Y₄IrTe₂S (P2/m, no. 10) was studied in r2SCAN+rVV10, where its Y-4d N(E_F) per eV per Y atom equals 0.82, its Ir-5d N(E_F) per eV per Ir atom equals 0.18, its Te-5s N(E_F) per eV per Te atom equals 0.012, its Te-5p N(E_F) per eV per Te atom equals 0.12 and its S-3p N(E_F) per eV per S atom equals 0.068. Li₂PdPtH₆ (R3̄, no. 148) was studied in DFT (r2SCAN), where its Pd-4d N(E_F) per eV per Pd atom equals 0.29, its Pt-5d N(E_F) per eV per Pt atom equals 0.14 and its H-1s N(E_F) per eV per H atom equals 0.074. SnV₄Te₈ (F4̄3m, no. 216) was studied in r2SCAN+rVV10, where its Sn-5s N(E_F) per eV per Sn atom equals 0.082, its Sn-5p N(E_F) per eV per Sn atom equals 0.10, its V-3d N(E_F) per eV per V atom equals 0.95, its Te-5s N(E_F) per eV per Te atom equals 0.009 and its Te-5p N(E_F) per eV per Te atom equals 0.11. NiPd2Pt6 (C2/m) was studied in DFT (r2SCAN), where its Ni-3d N(E_F) per eV per Ni atom equals 1.30, its Pd-4d N(E_F) per eV per Pd atom equals 0.94 and its Pt-5d N(E_F) per eV per Pt atom equals 1.12. Within DFT (r2SCAN), Y₂Pd₂Ge (C2/c, no. 15) is found to have an Y-4d N(E_F) per eV per Y atom of 0.44, a Pd-4d N(E_F) per eV per Pd atom of 0.091, a Ge-4s N(E_F) per eV per Ge atom of 0.014 and a Ge-4p N(E_F) per eV per Ge atom of 0.23. Within DFT (r2SCAN), Sm₃Co₂Ge₄ (C2/m, no. 12) is found to have a Sm-5d N(E_F) per eV per Sm atom of 0.55, a Co-3d N(E_F) per eV per Co atom of 0.72, a Ge-4s N(E_F) per eV per Ge atom of 0.020 and a Ge-4p N(E_F) per eV per Ge atom of 0.19. Within DFT (r2SCAN), Zn₃Al₅ (P4/mmm, no. 123) is found to have a Zn-3d N(E_F) per eV per Zn atom of 0.010 and an Al-3p N(E_F) per eV per Al atom of 0.26. SrAg₅Zn₂ (Immm, no. 71) was studied in DFT (r2SCAN), where its Sr-4d N(E_F) per eV per Sr atom equals 0.77, its Ag-4d N(E_F) per eV per Ag atom equals 0.045 and its Zn-3d N(E_F) per eV per Zn atom equals 0.005. Y₄Pd₂In₅ (P2/m, no. 10) was studied in DFT (r2SCAN), where its Y-4d N(E_F) per eV per Y atom equals 0.81, its Pd-4d N(E_F) per eV per Pd atom equals 0.11, its In-5s N(E_F) per eV per In atom equals 0.040 and its In-5p N(E_F) per eV per In atom equals 0.40. LaRuRhSi₂ (I4̄m2, no. 119) was studied in DFT (r2SCAN), where its La-5d N(E_F) per eV per La atom equals 0.77, its La-4f N(E_F) per eV per La atom equals 0.073, its Ru-4d N(E_F) per eV per Ru atom equals 0.44, its Rh-4d N(E_F) per eV per Rh atom equals 0.27 and its Si-3p N(E_F) per eV per Si atom equals 0.24. Within DFT (r2SCAN), Y₂NiSb (Pnma, no. 62) is found to have an Y-4d N(E_F) per eV per Y atom of 0.94, a Ni-3d N(E_F) per eV per Ni atom of 0.51, a Sb-5s N(E_F) per eV per Sb atom of 0.016 and a Sb-5p N(E_F) per eV per Sb atom of 0.17. Ca2AgZn3Sn4 (P-4m2) was studied in DFT (r2SCAN), where its Ca-3d N(E_F) per eV per Ca atom equals 0.23, its Ag-4d N(E_F) per eV per Ag atom equals 0.067, its Zn-3d N(E_F) per eV per Zn atom equals 0.009, its Sn-5s N(E_F) per eV per Sn atom equals 0.048 and its Sn-5p N(E_F) per eV per Sn atom equals 0.36. Within DFT (r2SCAN), ordered Sr₀.₅Ca₀.₅Cu₂ (Immm, no. 71) is found to have a Sr-4d N(E_F) per eV per Sr atom of 0.46, a Ca-3d N(E_F) per eV per Ca atom of 0.30 and a Cu-3d N(E_F) per eV per Cu atom of 0.062. Within DFT (r2SCAN), YZrAs (P4/nmm, no. 129) is found to have an Y-4d N(E_F) per eV per Y atom of 0.77, a Zr-4d N(E_F) per eV per Zr atom of 0.67, an As-4s N(E_F) per eV per As atom of 0.006 and an As-4p N(E_F) per eV per As atom of 0.038. La3IrPt2 (C2/m) was studied in DFT (r2SCAN), where its La-5d N(E_F) per eV per La atom equals 0.67, its La-4f N(E_F) per eV per La atom equals 0.060, its Ir-5d N(E_F) per eV per Ir atom equals 0.14 and its Pt-5d N(E_F) per eV per Pt atom equals 0.079. Within DFT (r2SCAN), Zr₅Si₃ (I4/mcm, no. 140) is found to have a Zr-4d N(E_F) per eV per Zr atom of 0.65 and a Si-3p N(E_F) per eV per Si atom of 0.12. Cu₅Si₂Te₇ (C2, no. 5) was studied in r2SCAN+rVV10, where its Cu-3d N(E_F) per eV per Cu atom equals 0.26, its Si-3p N(E_F) per eV per Si atom equals 0.049, its Te-5s N(E_F) per eV per Te atom equals 0.006 and its Te-5p N(E_F) per eV per Te atom equals 0.40. Within DFT (r2SCAN), NiAgSn6 (R-3) is found to have a Ni-3d N(E_F) per eV per Ni atom of 0.32, an Ag-4d N(E_F) per eV per Ag atom of 0.040, a Sn-5s N(E_F) per eV per Sn atom of 0.069 and a Sn-5p N(E_F) per eV per Sn atom of 0.38. Within DFT (r2SCAN), CuPt₄Se₈ (F4̄3m, no. 216) is found to have a Cu-3d N(E_F) per eV per Cu atom of 0.071, a Pt-5d N(E_F) per eV per Pt atom of 0.43 and a Se-4p N(E_F) per eV per Se atom of 0.34. Ti₃V₂Ga₃ (P6₃/mcm, no. 193) was studied in DFT (r2SCAN), where its Ti-3d N(E_F) per eV per Ti atom equals 0.55, its V-3d N(E_F) per eV per V atom equals 0.45, its Ga-4s N(E_F) per eV per Ga atom equals 0.004 and its Ga-4p N(E_F) per eV per Ga atom equals 0.079. Ca3Mg7Ag2 (R-3m) was studied in DFT (r2SCAN), where its Ca-3d N(E_F) per eV per Ca atom equals 0.75 and its Ag-4d N(E_F) per eV per Ag atom equals 0.028. La₂Ge₅ (Cmmm, no. 65) was studied in DFT (r2SCAN), where its La-5d N(E_F) per eV per La atom equals 0.30, its La-4f N(E_F) per eV per La atom equals 0.068, its Ge-4s N(E_F) per eV per Ge atom equals 0.030 and its Ge-4p N(E_F) per eV per Ge atom equals 0.22. Within DFT (r2SCAN), Ca5Cu2Au (I4/mcm) is found to have a Ca-3d N(E_F) per eV per Ca atom of 0.46, a Cu-3d N(E_F) per eV per Cu atom of 0.049 and an Au-5d N(E_F) per eV per Au atom of 0.037. Within DFT (r2SCAN), Ru₂AuGa₃ (P4/mmm, no. 123) is found to have a Ru-4d N(E_F) per eV per Ru atom of 0.36, an Au-5d N(E_F) per eV per Au atom of 0.083, a Ga-4s N(E_F) per eV per Ga atom of 0.069 and a Ga-4p N(E_F) per eV per Ga atom of 0.14.